Computed values

amorphous In-Ga-Zn-O (In:Ga:Zn = 1:3:6), O atom (bonded to 3 Ga; 3.34 Å from the defect) at interstitial H (charge +1; as a hydroxyl; nearest metals Zn at 2.4 Å, Ga at 2.4 Å, Ga at 2.5 Å, Ga at 2.5 Å and Zn at 2.6 Å)
functional: r²SCAN
remark: not checked against measurements; a learned potential made the glass; includes a lasting rearrangement of the glass; without the cell's charged background, about 0.2 eV higher per unit of positive charge; with the core hole its sign may differ
initial-state ΔBE(O 1s) vs. the O mean in the defect-free film: 0.33 eV
initial-state contribution to the O 1s binding energy shift, referenced to the same atom with no defect present: 0.56 eV

amorphous Si3N4 film surface with NH2 and NH site densities of 4.3 and 4.3 nm⁻², respectively, reaction N-H* + HfI4 → N-HfI3* + HI at a full inhibitor layer of acetic acid (bound by AcOH + NH2* → C2H3O2* + NH3; 4.3 per nm²), less one molecule per cell,, 1.16 nm² supercell, gas pressure 10 Pa
functional: transition-state theory on rev-vdW-DF2//r2SCAN+rVV10
remark: not checked against measurements; its edge-sharing tetrahedra may be unusually reactive; one patch of a glass that a learned potential made; the slab has a lower form; with estimated vibrations
log10 of the site-normalized net reaction rate in s⁻¹ at 150 °C, with competing channels neglected: -5.9
log10 of the site-normalized net reaction rate in s⁻¹ at 250 °C, with competing channels neglected: -2.9
log10 of the site-normalized net reaction rate in s⁻¹ at 350 °C, with competing channels neglected: -2.6

monolayer WS2 on a polar monolayer of α-In2Se3-type Al2Se3, 2×2 on √3×√3 cells, rotated by 30°, the polar layer strained to fit, the polar layer's dipole away from WS2, which lies on its sixfold side
functional: HSE06 on r2SCAN+rVV10 geometries
remark: not checked against measurements
theoretical bandgap: 1.41 eV

amorphous In-Ga-Zn-O (In:Ga:Zn = 4:1:1), O atom (bonded to 3 In at 2.06 to 2.11 Å), non-defective cell, melt-quench realization 3
functional: HSE06 on r2SCAN geometries
remark: such values missed their lab check; a learned potential made the glass
oxygen-17 quadrupolar coupling C_Q: 4.75 MHz